formula & space group & system & theory & remark & result \\
\hline
hexagonal CuLi$_2$As & P6$_3$/mmc & r2SCAN structure & LAK & - & ρλ along the a axis at constant λ 55.2 ×10⁻¹⁶ Ω m²; resistivity–mean free path product for transport along c, constant-λ approximation 189 ×10⁻¹⁶ Ω m²; ratio λ/⟨σ⟩ of mean free path to direction-averaged conductivity (constant λ) 72.2 ×10⁻¹⁶ Ω m² \\
hexagonal SnRhY & P-62m & r2SCAN structure & LAK & - & ρλ along the a axis at constant λ 27.1 ×10⁻¹⁶ Ω m²; resistivity–mean free path product for transport along c, constant-λ approximation 13.3 ×10⁻¹⁶ Ω m²; ratio λ/⟨σ⟩ of mean free path to direction-averaged conductivity (constant λ) 20.1 ×10⁻¹⁶ Ω m² \\
tetragonal Sn$_2$Ni$_4$Sr & I4/mcm & r2SCAN structure & DFT (PBEsol) & - & ρλ along the a axis at constant λ 18.7 ×10⁻¹⁶ Ω m²; resistivity–mean free path product for transport along c, constant-λ approximation 10.6 ×10⁻¹⁶ Ω m²; ratio λ/⟨σ⟩ of mean free path to direction-averaged conductivity (constant λ) 14.9 ×10⁻¹⁶ Ω m² \\
orthorhombic ZnNi$_3$La$_3$ & Cmcm & r2SCAN structure, axes a < b < c & r2SCAN meta-GGA & - & ρλ along the a axis at constant λ 15.1 ×10⁻¹⁶ Ω m²; ρλ along the b axis at constant λ 28.1 ×10⁻¹⁶ Ω m²; resistivity–mean free path product for transport along c, constant-λ approximation 21.7 ×10⁻¹⁶ Ω m²; ratio λ/⟨σ⟩ of mean free path to direction-averaged conductivity (constant λ) 20.3 ×10⁻¹⁶ Ω m² \\
tetragonal Pd$_3$As & I-4 & r2SCAN structure & r2SCAN meta-GGA & - & ρλ along the a axis at constant λ 32.7 ×10⁻¹⁶ Ω m²; resistivity–mean free path product for transport along c, constant-λ approximation 16.2 ×10⁻¹⁶ Ω m²; ratio λ/⟨σ⟩ of mean free path to direction-averaged conductivity (constant λ) 24.4 ×10⁻¹⁶ Ω m² \\
hexagonal Be$_2$Zr & P6/mmm & - & TASK & not checked against measurements; the lattice has imaginary phonons at 295 K in one or more functionals & ρλ along the a axis at constant λ 12.3 ×10⁻¹⁶ Ω m²; resistivity–mean free path product for transport along c, constant-λ approximation 6.87 ×10⁻¹⁶ Ω m²; ρλ averaged over directions at constant λ 9.75 ×10⁻¹⁶ Ω m² \\
tetragonal InPd$_2$Hf$_2$ & P4/mbm & r2SCAN structure & LAK & - & ρλ along the a axis at constant λ 34.0 ×10⁻¹⁶ Ω m²; resistivity–mean free path product for transport along c, constant-λ approximation 8.00 ×10⁻¹⁶ Ω m²; ratio λ/⟨σ⟩ of mean free path to direction-averaged conductivity (constant λ) 16.3 ×10⁻¹⁶ Ω m² \\
orthorhombic RhLuGe & Pnma & r2SCAN structure, axes b < a < c & HSE06 hybrid DFT & - & ρλ along the a axis at constant λ 35.1 ×10⁻¹⁶ Ω m²; ρλ along the b axis at constant λ 20.4 ×10⁻¹⁶ Ω m²; resistivity–mean free path product for transport along c, constant-λ approximation 29.9 ×10⁻¹⁶ Ω m²; ratio λ/⟨σ⟩ of mean free path to direction-averaged conductivity (constant λ) 27.1 ×10⁻¹⁶ Ω m² \\
rhombohedral Rh$_7$La$_2$ & R-3m & r2SCAN structure & r2SCAN meta-GGA & - & ρλ along the a axis at constant λ 11.2 ×10⁻¹⁶ Ω m²; resistivity–mean free path product for transport along c, constant-λ approximation 22.7 ×10⁻¹⁶ Ω m²; ratio λ/⟨σ⟩ of mean free path to direction-averaged conductivity (constant λ) 13.5 ×10⁻¹⁶ Ω m² \\
tetragonal Ni$_4$HfAs$_2$ & P4$_2$/mnm & r2SCAN structure & HSE06 hybrid DFT & - & ρλ along the a axis at constant λ 13.6 ×10⁻¹⁶ Ω m²; resistivity–mean free path product for transport along c, constant-λ approximation 9.95 ×10⁻¹⁶ Ω m²; ratio λ/⟨σ⟩ of mean free path to direction-averaged conductivity (constant λ) 12.1 ×10⁻¹⁶ Ω m² \\
Lu2Ni12P7 & P-6 & r2SCAN structure & HSE06 hybrid DFT & - & ρλ along the a axis at constant λ 53.9 ×10⁻¹⁶ Ω m²; resistivity–mean free path product for transport along c, constant-λ approximation 12.6 ×10⁻¹⁶ Ω m²; ratio λ/⟨σ⟩ of mean free path to direction-averaged conductivity (constant λ) 25.8 ×10⁻¹⁶ Ω m² \\
D024 Pt$_3$Zr & P6$_3$/mmc & r2SCAN structure & r2SCAN meta-GGA & - & ρλ along the a axis at constant λ 82.0 ×10⁻¹⁶ Ω m²; resistivity–mean free path product for transport along c, constant-λ approximation 39.9 ×10⁻¹⁶ Ω m²; ratio λ/⟨σ⟩ of mean free path to direction-averaged conductivity (constant λ) 60.7 ×10⁻¹⁶ Ω m² \\
orthorhombic OsTiSi & Ima2 & r2SCAN structure, axes c < a < b & LAK & - & ρλ along the a axis at constant λ 22.7 ×10⁻¹⁶ Ω m²; ρλ along the b axis at constant λ 62.3 ×10⁻¹⁶ Ω m²; resistivity–mean free path product for transport along c, constant-λ approximation 59.4 ×10⁻¹⁶ Ω m²; ratio λ/⟨σ⟩ of mean free path to direction-averaged conductivity (constant λ) 39.0 ×10⁻¹⁶ Ω m² \\
tetragonal Cu$_4$RbSe$_3$ & P4/mmm & r2SCAN structure & r²SCAN + spin-orbit coupling & - & ρλ along the a axis at constant λ 24.4 ×10⁻¹⁶ Ω m²; resistivity–mean free path product for transport along c, constant-λ approximation 140 ×10⁻¹⁶ Ω m²; ratio λ/⟨σ⟩ of mean free path to direction-averaged conductivity (constant λ) 33.6 ×10⁻¹⁶ Ω m² \\
L21 InPd$_2$Sc & - & r2SCAN structure & LAK & the lattice has imaginary phonons at 295 K in one or more functionals & ρ₀ × λ, isotropic constant electron mean free path 9.95 ×10⁻¹⁶ Ω m² \\
tetragonal zirconium trialuminide & - & D023 structure & TASK & not checked against measurements & ρλ along the a axis at constant λ 16.7 ×10⁻¹⁶ Ω m²; resistivity–mean free path product for transport along c, constant-λ approximation 29.6 ×10⁻¹⁶ Ω m²; ρλ averaged over directions at constant λ 19.5 ×10⁻¹⁶ Ω m² \\